Computed values

Calculations on hole transport in monoclinic Ba₂Ag₂HfSe₅ in No. 12 with HSE06 with spin–orbit coupling yield a Seebeck coefficient at 300 K and a carrier concentration of 1e+18 cm⁻³ of 383 μV K⁻¹, a Seebeck coefficient at 300 K and a carrier concentration of 1e+19 cm⁻³ of 197 μV K⁻¹, a Seebeck coefficient at 300 K and a carrier concentration of 1e+20 cm⁻³ of 67 μV K⁻¹ and a Seebeck coefficient at 300 K and a carrier concentration of 1e+21 cm⁻³ of 37 μV K⁻¹.

Calculations on n-type carriers in paracelsian (BaAl₂Si₂O₈) with r2SCAN with spin–orbit coupling yield a Seebeck coefficient at 300 K and a carrier concentration of 1e+18 cm⁻³ of -398 μV K⁻¹, a Seebeck coefficient at 300 K and a carrier concentration of 1e+19 cm⁻³ of -208 μV K⁻¹ and a Seebeck coefficient at 300 K and a carrier concentration of 1e+20 cm⁻³ of -65 μV K⁻¹.

Calculations on n-type carriers in rhombohedral K₂Zr(IO₃)₆ in No. 148 with r2SCAN with spin–orbit coupling yield a Seebeck coefficient at 300 K and a carrier concentration of 1e+18 cm⁻³ of -691 μV K⁻¹, a Seebeck coefficient at 300 K and a carrier concentration of 1e+19 cm⁻³ of -492 μV K⁻¹, a Seebeck coefficient at 300 K and a carrier concentration of 1e+20 cm⁻³ of -293 μV K⁻¹ and a Seebeck coefficient at 300 K and a carrier concentration of 1e+21 cm⁻³ of -92 μV K⁻¹.

With HSE06 with spin–orbit coupling, we obtain for n-type carriers in monoclinic Ca₄YO(BO₃)₃ in No. 8 a Seebeck coefficient at 300 K and a carrier concentration of 1e+18 cm⁻³ of -430 μV K⁻¹, a Seebeck coefficient at 300 K and a carrier concentration of 1e+19 cm⁻³ of -238 μV K⁻¹, a Seebeck coefficient at 300 K and a carrier concentration of 1e+20 cm⁻³ of -84 μV K⁻¹ and a Seebeck coefficient at 300 K and a carrier concentration of 1e+21 cm⁻³ of -29 μV K⁻¹.

With HSE06 with spin–orbit coupling, we obtain for hole transport in monoclinic BaIn₂(P₂O₇)₂ in No. 15 (remark: The holes are so heavy that they may hop rather than move in bands, which the calculation assumes) a Seebeck coefficient at 300 K and a carrier concentration of 1e+18 cm⁻³ of 710 μV K⁻¹, a Seebeck coefficient at 300 K and a carrier concentration of 1e+19 cm⁻³ of 512 μV K⁻¹, a Seebeck coefficient at 300 K and a carrier concentration of 1e+20 cm⁻³ of 314 μV K⁻¹ and a Seebeck coefficient at 300 K and a carrier concentration of 1e+21 cm⁻³ of 124 μV K⁻¹.

Calculations on n-type carriers in trigonal Sr₂H₃I in No. 164 with HSE06 with spin–orbit coupling yield a Seebeck coefficient at 300 K and a carrier concentration of 1e+18 cm⁻³ of -639 μV K⁻¹, a Seebeck coefficient at 300 K and a carrier concentration of 1e+19 cm⁻³ of -441 μV K⁻¹, a Seebeck coefficient at 300 K and a carrier concentration of 1e+20 cm⁻³ of -248 μV K⁻¹ and a Seebeck coefficient at 300 K and a carrier concentration of 1e+21 cm⁻³ of -92 μV K⁻¹.

With HSE06 with spin–orbit coupling, we obtain for n-type carriers in monoclinic Ba₂SnTe₃ in No. 15 a Seebeck coefficient at 300 K and a carrier concentration of 1e+18 cm⁻³ of -524 μV K⁻¹, a Seebeck coefficient at 300 K and a carrier concentration of 1e+19 cm⁻³ of -328 μV K⁻¹, a Seebeck coefficient at 300 K and a carrier concentration of 1e+20 cm⁻³ of -147 μV K⁻¹ and a Seebeck coefficient at 300 K and a carrier concentration of 1e+21 cm⁻³ of -45 μV K⁻¹.

Calculations on hole transport in orthorhombic In₄SeS₅ in No. 59 with HSE06 with spin–orbit coupling yield a Seebeck coefficient at 300 K and a carrier concentration of 1e+18 cm⁻³ of 543 μV K⁻¹, a Seebeck coefficient at 300 K and a carrier concentration of 1e+19 cm⁻³ of 347 μV K⁻¹, a Seebeck coefficient at 300 K and a carrier concentration of 1e+20 cm⁻³ of 168 μV K⁻¹ and a Seebeck coefficient at 300 K and a carrier concentration of 1e+21 cm⁻³ of 59 μV K⁻¹.

With r2SCAN with spin–orbit coupling, we obtain for n-type carriers in orthorhombic TeSO₄ in No. 46 a Seebeck coefficient at 300 K and a carrier concentration of 1e+18 cm⁻³ of -622 μV K⁻¹, a Seebeck coefficient at 300 K and a carrier concentration of 1e+19 cm⁻³ of -424 μV K⁻¹, a Seebeck coefficient at 300 K and a carrier concentration of 1e+20 cm⁻³ of -229 μV K⁻¹ and a Seebeck coefficient at 300 K and a carrier concentration of 1e+21 cm⁻³ of -65 μV K⁻¹.

Calculations on electrons in Sr3TeSe2 in Immm with HSE06 with spin–orbit coupling yield a Seebeck coefficient at 300 K and a carrier concentration of 1e+18 cm⁻³ of -481 μV K⁻¹, a Seebeck coefficient at 300 K and a carrier concentration of 1e+19 cm⁻³ of -287 μV K⁻¹, a Seebeck coefficient at 300 K and a carrier concentration of 1e+20 cm⁻³ of -117 μV K⁻¹ and a Seebeck coefficient at 300 K and a carrier concentration of 1e+21 cm⁻³ of -28 μV K⁻¹.

Calculations on hole transport in tetragonal Ba₂Ca₂BiPO in No. 107 with r2SCAN with spin–orbit coupling (remark: The undoped crystal's own electrons and holes change the coefficient by 10 μV/K or more up to 10¹⁸ per cm³ at 300 K, up to 10¹⁹ at 600 K and up to 10¹⁹ at 900 K, and the second set's often at heavier doping and lower temperature too. Those values hang on the gap, and on giving electrons and holes the same relaxation time. r2SCAN usually makes a gap too narrow. HSE06 gives these bands a gap of 0.37 eV) yield a Seebeck coefficient at 300 K and a carrier concentration of 1e+18 cm⁻³ of 350 μV K⁻¹, a Seebeck coefficient at 300 K and a carrier concentration of 1e+19 cm⁻³ of 187 μV K⁻¹ and a Seebeck coefficient at 300 K and a carrier concentration of 1e+20 cm⁻³ of 59 μV K⁻¹.

With r2SCAN with spin–orbit coupling, we obtain for electrons in RbAlSiO4 in Pna21 a Seebeck coefficient at 300 K and a carrier concentration of 1e+18 cm⁻³ of -395 μV K⁻¹, a Seebeck coefficient at 300 K and a carrier concentration of 1e+19 cm⁻³ of -205 μV K⁻¹ and a Seebeck coefficient at 300 K and a carrier concentration of 1e+20 cm⁻³ of -64 μV K⁻¹.